Calculated properties

r2SCAN gives Cd on Nb's site in B-Nb2O5 (C2/c) a distance from the Cd atom to its nearest neighbour, O (charge +3) of 2.10 Å, a displacement of the Cd atom from the lattice site (charge +3) of 0.12 Å, a distance from the Cd atom to its nearest neighbour, O (charge +2) of 2.12 Å, a displacement of the Cd atom from the lattice site (charge +2) of 0.34 Å, a distance from the Cd atom to its nearest neighbour, O (charge +1) of 2.14 Å and a displacement of the Cd atom from the lattice site (charge +1) of 0.24 Å.
r2SCAN gives a Cd-for-Hf substitution in ordered Hf0.5Zr0.5O2 (#65) a distance from the Cd atom to its nearest neighbour, O (charge -1) of 2.19 Å and a displacement of the Cd atom from the lattice site (charge -1) of 0.08 Å.